Relaxed structures from a DFT study of the etch step *In + *OH + HF(g) → *In-F + H2O(g) (HF turning OH into H2O; once the site has reacted with 1 HF) on bare bixbyite In2O3(111)

They can include metastable forms, forms that only their symmetry keeps from distorting, and reference structures, such as a clean host or a free molecule. Many lattices were held, and may come from another functional. Learned potentials proposed many of the starting structures, and made any amorphous part.

A slab (2 F, 2 H, 48 In and 72 O atoms), relaxed in r2SCAN+rVV10 with the first 40 atoms held:
124
Lattice="14.3236 0 0 -7.1618 12.4046 0 0 0 25" pbc="T T F"
O -0.072 6.263 6
O 1.769 9.211 6
O -1.705 9.331 6
O 3.417 6.011 6.369
O -3.668 6.436 6.37
O 0.243 12.359 6.369
O 10.505 0.03 6.508
O 8.788 2.981 6.468
O 1.933 3.287 6.508
O 5.347 3.3 6.468
O 7.343 6.12 6.468
O 9.039 9.083 6.508
In -0.003 8.268 6.784
In 6.966 1.944 6.857
In 9.152 5.06 6.857
In 5.36 5.396 6.857
In -1.804 5.543 6.966
In 3.259 8.071 6.965
In -1.463 11.191 6.966
In 10.611 2.016 7.104
In 3.6 2.203 7.105
In 1.517 5.307 7.093
In 7.267 8.181 7.105
In -3.327 8.433 7.094
In 1.802 11.065 7.093
In 0.326 2.225 7.333
In -5.4 11.005 7.333
In 5.066 11.575 7.333
O 1.904 0.682 7.372
O 12.775 1.308 7.37
O 6.798 10.41 7.373
O 5.116 0.781 7.595
O 11.085 4.04 7.595
O 5.277 7.579 7.595
O -0.346 4.232 7.854
O 3.665 9.989 7.854
O -3.326 10.585 7.854
O 1.596 7.308 8.069
O -1.633 7.364 8.07
O 0.03 10.133 8.069
O 7.193 2.228 8.947
O 8.801 5.191 8.944
O 5.435 5.051 8.957
O 10.53 1.818 9.241
O 3.467 2.381 9.236
O 7.479 8.209 9.239
O 1.917 4.86 9.388
O -3.92 8.293 9.36
O 1.992 11.64 9.363
O 0.261 1.95 9.502
O -5.598 11.137 9.478
O 5.285 11.677 9.494
In 5.587 7.113 9.744
In 2.046 0.829 9.812
In 5.355 1.274 9.786
In 10.535 3.988 9.764
In 6.858 10.214 9.804
In 12.541 1.309 9.995
In -0.015 4.108 10.001
In 7.144 4.166 9.969
In -3.566 10.333 9.97
In 3.58 10.377 10.017
In 8.675 1.174 10.109
In 1.74 6.924 10.131
In -2.044 7.435 10.122
In 0.309 10.459 10.138
In 3.778 4.271 10.207
In 8.976 6.976 10.189
O -0.306 6.266 10.5
O 1.954 9.011 10.524
O -1.576 9.513 10.465
O 5.17 9.025 10.573
O -3.266 12.374 10.588
O 6.816 0.049 10.733
O 12.377 3.339 10.677
O 10.873 5.872 10.722
O 3.799 6.448 10.733
O 5.5 3.125 10.996
O 8.846 3.33 10.958
O 7.08 6.1 11
O 1.656 0.927 11.871
O 7.093 10.538 11.886
O 12.59 0.792 12.116
O 9.019 0.855 12.123
O 0.323 4.013 12.135
O -3.82 10.097 12.092
O 9.216 7.498 12.326
O 3.647 10.713 12.274
O 3.225 4.21 12.373
O 0.364 10.206 12.464
In -0.325 6.036 12.646
O 1.547 6.968 12.616
O -1.908 7.582 12.598
In -1.742 9.665 12.614
In 2.116 9.132 12.69
In 5.39 9.444 12.754
In 10.733 6.069 12.862
In 3.681 6.223 12.867
In -3.77 12.246 12.863
In 7.206 0.034 12.976
In 1.797 2.733 13.022
In -1.579 2.933 12.955
In 8.66 9.478 12.954
In 0.08 0.023 13.064
In 8.888 2.95 13.053
In 5.177 3.187 13.111
In 7.35 6.312 13.105
In 10.684 0.261 13.211
O -1.828 11.58 13.449
O 6.973 2.16 13.501
O -1.929 4.986 13.496
O 8.97 5.025 13.527
O 5.522 5.284 13.501
O 3.832 8.204 13.479
O 3.653 1.83 13.627
O 10.805 2.37 13.609
O 6.963 8.305 13.625
O -5.441 11.34 13.936
O 0.06 1.964 13.977
F 1.65 11.94 14.315
O 6.007 10.945 14.417
H 5.199 11.53 14.917
H 6.613 10.543 15.055
F 4.261 12.258 15.139

A slab (2 F, 2 H, 48 In and 72 O atoms), relaxed in r2SCAN+rVV10 with the first 40 atoms held:
124
Lattice="14.3236 0 0 -7.1618 12.4046 0 0 0 25" pbc="T T F"
O -0.072 6.263 6
O 1.769 9.211 6
O -1.705 9.331 6
O 3.417 6.011 6.369
O -3.668 6.436 6.37
O 0.243 12.359 6.369
O 10.505 0.03 6.508
O 8.788 2.981 6.468
O 1.933 3.287 6.508
O 5.347 3.3 6.468
O 7.343 6.12 6.468
O 9.039 9.083 6.508
In -0.003 8.268 6.784
In 6.966 1.944 6.857
In 9.152 5.06 6.857
In 5.36 5.396 6.857
In -1.804 5.543 6.966
In 3.259 8.071 6.965
In -1.463 11.191 6.966
In 10.611 2.016 7.104
In 3.6 2.203 7.105
In 1.517 5.307 7.093
In 7.267 8.181 7.105
In -3.327 8.433 7.094
In 1.802 11.065 7.093
In 0.326 2.225 7.333
In -5.4 11.005 7.333
In 5.066 11.575 7.333
O 1.904 0.682 7.372
O 12.775 1.308 7.37
O 6.798 10.41 7.373
O 5.116 0.781 7.595
O 11.085 4.04 7.595
O 5.277 7.579 7.595
O -0.346 4.232 7.854
O 3.665 9.989 7.854
O -3.326 10.585 7.854
O 1.596 7.308 8.069
O -1.633 7.364 8.07
O 0.03 10.133 8.069
O 7.201 2.216 8.947
O 8.804 5.191 8.945
O 5.446 5.045 8.956
O 10.526 1.822 9.229
O 3.476 2.373 9.237
O 7.479 8.226 9.253
O 1.929 4.862 9.374
O -3.919 8.305 9.363
O 2.001 11.632 9.363
O 0.284 1.968 9.486
O -5.617 11.133 9.505
O 5.286 11.671 9.492
In 5.598 7.111 9.746
In 2.046 0.831 9.825
In 5.364 1.261 9.789
In 10.533 4.001 9.757
In 12.557 1.341 9.909
In 6.845 10.224 9.881
In -0.01 4.125 9.987
In 7.157 4.152 9.967
In -3.577 10.335 9.983
In 3.591 10.361 10.015
In 8.688 1.166 10.11
In 1.742 6.916 10.129
In -2.045 7.447 10.12
In 0.309 10.465 10.133
In 3.791 4.263 10.192
In 8.976 6.988 10.198
O -0.312 6.279 10.483
O 1.94 9.011 10.517
O -1.577 9.528 10.481
O -1.944 3.381 10.629
O 5.175 9.006 10.605
O -3.265 12.37 10.591
O 6.836 0.046 10.748
O 10.868 5.889 10.719
O 3.808 6.441 10.73
O 5.518 3.108 10.995
O 8.86 3.311 10.963
O 7.093 6.081 10.989
O 1.65 0.924 11.883
O 12.64 0.891 11.983
O 6.988 10.575 12.017
O 9.08 0.819 12.118
O 0.33 4.028 12.109
O -3.846 10.112 12.122
O 3.237 4.18 12.345
O 9.23 7.509 12.338
O 3.656 10.659 12.264
O 0.379 10.215 12.507
In -0.337 6.036 12.627
O 1.535 6.945 12.573
O -1.9 7.598 12.604
In -1.752 9.682 12.625
In 2.103 9.095 12.669
In 5.351 9.382 12.834
In -1.564 2.952 12.91
In 10.735 6.088 12.857
In 3.68 6.171 12.855
In -3.783 12.245 12.878
In 7.282 0.001 12.992
In 1.806 2.741 13.009
In 8.623 9.488 13.009
In 0.036 0.083 13.116
In 10.828 0.238 13.119
In 8.944 2.906 13.056
In 5.211 3.139 13.106
In 7.367 6.255 13.09
O -1.805 11.598 13.449
O 7.024 2.115 13.511
O -1.938 4.988 13.479
O 8.997 4.988 13.516
O 5.532 5.234 13.49
O 3.766 8.127 13.514
O 6.962 8.233 13.55
O 3.664 1.824 13.631
O 10.855 2.31 13.65
O 0.075 2.034 13.979
O -5.488 11.367 13.953
F 1.905 11.934 14.33
F 5.358 12.106 14.362
O 5.212 9.76 15.136
H 5.074 10.718 15.266
H 4.401 9.282 15.352

A slab (2 F, 2 H, 48 In and 72 O atoms), relaxed in r2SCAN+rVV10 with the first 40 atoms held:
124
Lattice="14.3236 0 0 -7.1618 12.4046 0 0 0 25" pbc="T T F"
O -0.072 6.263 6
O 1.769 9.211 6
O -1.705 9.331 6
O 3.417 6.011 6.369
O -3.668 6.436 6.37
O 0.243 12.359 6.369
O 10.505 0.03 6.508
O 8.788 2.981 6.468
O 1.933 3.287 6.508
O 5.347 3.3 6.468
O 7.343 6.12 6.468
O 9.039 9.083 6.508
In -0.003 8.268 6.784
In 6.966 1.944 6.857
In 9.152 5.06 6.857
In 5.36 5.396 6.857
In -1.804 5.543 6.966
In 3.259 8.071 6.965
In -1.463 11.191 6.966
In 10.611 2.016 7.104
In 3.6 2.203 7.105
In 1.517 5.307 7.093
In 7.267 8.181 7.105
In -3.327 8.433 7.094
In 1.802 11.065 7.093
In 0.326 2.225 7.333
In -5.4 11.005 7.333
In 5.066 11.575 7.333
O 1.904 0.682 7.372
O 12.775 1.308 7.37
O 6.798 10.41 7.373
O 5.116 0.781 7.595
O 11.085 4.04 7.595
O 5.277 7.579 7.595
O -0.346 4.232 7.854
O 3.665 9.989 7.854
O -3.326 10.585 7.854
O 1.596 7.308 8.069
O -1.633 7.364 8.07
O 0.03 10.133 8.069
O 7.217 2.22 8.953
O 5.457 5.044 8.958
O 8.809 5.166 8.961
O 10.525 1.815 9.242
O 3.468 2.389 9.234
O 7.491 8.204 9.24
O 1.922 4.868 9.382
O -3.921 8.293 9.367
O 1.985 11.64 9.37
O 0.288 1.973 9.486
O -5.602 11.14 9.482
O 5.281 11.675 9.48
In 5.602 7.109 9.748
In 2.05 0.831 9.819
In 5.348 1.293 9.76
In 10.532 3.987 9.766
In 6.852 10.217 9.818
In 12.566 1.335 9.896
In -0.007 4.131 9.992
In 7.161 4.143 9.986
In -3.576 10.334 9.977
In 3.568 10.34 10.005
In 1.744 6.929 10.137
In -2.046 7.439 10.123
In 0.312 10.446 10.139
In 8.703 1.154 10.17
In 3.787 4.28 10.2
In 8.975 6.977 10.203
O -0.308 6.279 10.505
O 1.917 8.998 10.548
O -1.586 9.522 10.471
O -1.938 3.371 10.631
O 5.187 9.019 10.562
O -3.259 12.378 10.589
O 6.812 0.076 10.698
O 10.862 5.877 10.731
O 3.806 6.442 10.718
O 5.508 3.118 11.002
O 8.866 3.253 10.995
O 7.097 6.081 11.007
O 1.65 0.935 11.876
O 7.084 10.553 11.906
O 12.67 0.876 11.979
O 0.333 4.029 12.124
O -3.842 10.101 12.108
O 3.589 10.684 12.167
O 9.022 0.735 12.267
O 3.235 4.216 12.369
O 9.206 7.494 12.362
O 0.342 10.304 12.445
O 1.547 6.969 12.628
O -1.909 7.593 12.607
In -1.752 9.676 12.619
In -0.322 6.052 12.653
In 7.077 0.076 12.849
In 2.085 9.124 12.758
In 5.37 9.494 12.769
In -1.544 2.958 12.898
In 10.728 6.072 12.868
In 3.702 6.227 12.857
In -3.811 12.251 12.868
In 1.801 2.744 13.022
In 8.634 9.487 12.998
In 0.057 0.037 13.087
In 10.921 0.198 13.094
In 8.944 2.884 13.1
In 5.176 3.196 13.113
In 7.357 6.316 13.116
O 3.877 8.187 13.421
O 6.978 2.14 13.502
O -1.932 4.987 13.483
O 8.979 4.98 13.515
O 5.542 5.271 13.506
O -1.872 11.593 13.469
O 3.657 1.836 13.627
O 10.884 2.276 13.622
O 6.944 8.321 13.624
O 0.06 1.99 13.976
O -5.47 11.361 13.955
O 5.46 11.417 14.088
F 1.857 9.801 14.829
F 2.549 11.971 14.805
H 2.197 10.855 14.871
H 5.463 11.333 15.049

A slab (2 F, 2 H, 48 In and 72 O atoms), relaxed in r2SCAN+rVV10 with the first 40 atoms held:
124
Lattice="14.3236 0 0 -7.1618 12.4046 0 0 0 25" pbc="T T F"
O -0.072 6.263 6
O 1.769 9.211 6
O -1.705 9.331 6
O 3.417 6.011 6.369
O -3.668 6.436 6.37
O 0.243 12.359 6.369
O 10.505 0.03 6.508
O 8.788 2.981 6.468
O 1.933 3.287 6.508
O 5.347 3.3 6.468
O 7.343 6.12 6.468
O 9.039 9.083 6.508
In -0.003 8.268 6.784
In 6.966 1.944 6.857
In 9.152 5.06 6.857
In 5.36 5.396 6.857
In -1.804 5.543 6.966
In 3.259 8.071 6.965
In -1.463 11.191 6.966
In 10.611 2.016 7.104
In 3.6 2.203 7.105
In 1.517 5.307 7.093
In 7.267 8.181 7.105
In -3.327 8.433 7.094
In 1.802 11.065 7.093
In 0.326 2.225 7.333
In -5.4 11.005 7.333
In 5.066 11.575 7.333
O 1.904 0.682 7.372
O 12.775 1.308 7.37
O 6.798 10.41 7.373
O 5.116 0.781 7.595
O 11.085 4.04 7.595
O 5.277 7.579 7.595
O -0.346 4.232 7.854
O 3.665 9.989 7.854
O -3.326 10.585 7.854
O 1.596 7.308 8.069
O -1.633 7.364 8.07
O 0.03 10.133 8.069
O 8.802 5.187 8.949
O 7.204 2.221 8.954
O 5.445 5.05 8.964
O 10.521 1.827 9.229
O 3.477 2.379 9.242
O 7.486 8.211 9.24
O 1.984 11.641 9.345
O 1.925 4.86 9.386
O -3.921 8.305 9.376
O 0.282 1.964 9.495
O -5.601 11.14 9.484
O 5.286 11.677 9.48
In 2.052 0.832 9.823
In 5.369 1.27 9.791
In 10.53 4.001 9.76
In 5.594 7.116 9.754
In 6.851 10.217 9.816
In 12.545 1.338 9.909
In -0.011 4.122 9.995
In 7.155 4.156 9.984
In -3.577 10.338 9.983
In 3.572 10.358 9.99
In 8.691 1.166 10.129
In 1.742 6.917 10.129
In -2.043 7.445 10.124
In 0.303 10.465 10.136
In 3.788 4.27 10.214
In 8.972 6.981 10.198
O -0.31 6.276 10.502
O 1.914 8.999 10.509
O -1.587 9.527 10.489
O -1.946 3.376 10.638
O 5.181 9.025 10.58
O -3.257 12.374 10.592
O 10.863 5.89 10.726
O 3.803 6.449 10.74
O 6.836 0.051 10.757
O 5.513 3.116 11.007
O 8.866 3.313 10.979
O 7.091 6.094 11.005
O 1.66 0.899 11.892
O 7.091 10.56 11.906
O 12.6 0.876 11.988
O 9.09 0.827 12.142
O 0.329 4.017 12.125
O -3.852 10.132 12.138
O 3.581 10.68 12.155
O 3.238 4.204 12.378
O 9.206 7.504 12.354
O 0.368 10.215 12.502
In -0.328 6.034 12.645
O 1.548 6.954 12.618
O -1.91 7.592 12.615
In -1.749 9.678 12.636
In 2.107 9.112 12.672
In 5.354 9.514 12.793
In -1.579 2.937 12.917
In 10.727 6.079 12.865
In 3.696 6.222 12.875
In -3.762 12.258 12.873
In 0.001 0.046 13.042
In 7.281 0.005 12.995
In 1.799 2.732 13.019
In 8.622 9.478 12.983
In 8.958 2.896 13.076
In 5.209 3.166 13.12
In 7.353 6.308 13.112
In 10.829 0.173 13.163
O 7.017 2.125 13.511
O -1.942 4.975 13.475
O 8.984 4.994 13.513
O 5.536 5.267 13.504
O 3.823 8.212 13.481
O -1.806 11.598 13.457
O 3.661 1.83 13.632
O 6.922 8.316 13.597
O 10.865 2.253 13.704
O 0.051 1.975 13.958
O -5.496 11.355 13.991
O 5.413 11.414 14.082
F 1.89 11.895 14.328
H 5.714 11.322 15.007
H -6.209 11.274 15.247
F 7.405 11.19 15.954

A slab (2 F, 2 H, 48 In and 72 O atoms), relaxed in r2SCAN+rVV10 with the first 40 atoms held:
124
Lattice="14.3236 0 0 -7.1618 12.4046 0 0 0 25" pbc="T T F"
O -0.072 6.263 6
O 1.769 9.211 6
O -1.705 9.331 6
O 3.417 6.011 6.369
O -3.668 6.436 6.37
O 0.243 12.359 6.369
O 10.505 0.03 6.508
O 8.788 2.981 6.468
O 1.933 3.287 6.508
O 5.347 3.3 6.468
O 7.343 6.12 6.468
O 9.039 9.083 6.508
In -0.003 8.268 6.784
In 6.966 1.944 6.857
In 9.152 5.06 6.857
In 5.36 5.396 6.857
In -1.804 5.543 6.966
In 3.259 8.071 6.965
In -1.463 11.191 6.966
In 10.611 2.016 7.104
In 3.6 2.203 7.105
In 1.517 5.307 7.093
In 7.267 8.181 7.105
In -3.327 8.433 7.094
In 1.802 11.065 7.093
In 0.326 2.225 7.333
In -5.4 11.005 7.333
In 5.066 11.575 7.333
O 1.904 0.682 7.372
O 12.775 1.308 7.37
O 6.798 10.41 7.373
O 5.116 0.781 7.595
O 11.085 4.04 7.595
O 5.277 7.579 7.595
O -0.346 4.232 7.854
O 3.665 9.989 7.854
O -3.326 10.585 7.854
O 1.596 7.308 8.069
O -1.633 7.364 8.07
O 0.03 10.133 8.069
O 8.802 5.19 8.949
O 7.201 2.223 8.954
O 5.446 5.05 8.964
O 10.524 1.828 9.231
O 3.478 2.381 9.242
O 7.486 8.211 9.239
O 1.986 11.641 9.344
O 1.924 4.858 9.392
O -3.92 8.302 9.37
O 0.28 1.969 9.489
O -5.605 11.143 9.487
O 5.284 11.678 9.482
In 2.049 0.836 9.825
In 5.366 1.269 9.794
In 10.527 4.004 9.758
In 5.595 7.115 9.752
In 6.848 10.214 9.817
In 12.549 1.338 9.908
In -0.008 4.118 9.997
In 7.156 4.158 9.985
In -3.577 10.337 9.983
In 3.573 10.354 9.989
In 8.69 1.167 10.126
In 1.742 6.916 10.13
In -2.042 7.444 10.123
In 0.305 10.467 10.133
In 3.791 4.271 10.214
In 8.972 6.986 10.202
O -0.309 6.266 10.505
O 1.914 8.998 10.508
O -1.579 9.524 10.481
O -1.947 3.381 10.634
O 5.176 9.018 10.577
O -3.267 12.377 10.601
O 10.861 5.893 10.729
O 3.803 6.448 10.739
O 6.836 0.053 10.755
O 5.513 3.118 11.008
O 8.865 3.314 10.977
O 7.091 6.095 11.007
O 1.637 0.948 11.886
O 7.07 10.544 11.906
O 12.642 0.896 11.995
O 9.095 0.827 12.138
O 0.318 3.994 12.145
O -3.834 10.104 12.119
O 3.59 10.678 12.152
O 3.238 4.214 12.379
O 9.198 7.511 12.361
O 0.371 10.218 12.499
In -0.329 6.037 12.648
O 1.548 6.953 12.616
O -1.904 7.592 12.613
In -1.747 9.682 12.628
In 2.108 9.115 12.67
In 5.353 9.506 12.798
In -1.588 2.948 12.897
In 10.725 6.09 12.867
In 3.7 6.227 12.874
In -3.775 12.25 12.879
In 0.03 0.017 13.046
In 7.284 0.007 12.995
In 1.815 2.741 13.025
In 8.63 9.495 13.002
In 8.958 2.902 13.074
In 5.214 3.168 13.121
In 7.356 6.319 13.114
In 10.839 0.179 13.153
O -1.804 11.604 13.449
O 7.021 2.128 13.509
O -1.944 4.979 13.473
O 8.984 4.998 13.513
O 5.539 5.271 13.505
O 3.819 8.213 13.488
O 3.663 1.835 13.633
O 6.923 8.322 13.618
O 10.87 2.261 13.686
O -5.478 11.378 13.931
O 0.051 1.984 14.015
O 5.395 11.443 14.084
F 1.896 11.895 14.32
H 5.564 11.581 15.032
H -0.371 1.384 15.282
F 13.578 0.775 15.978
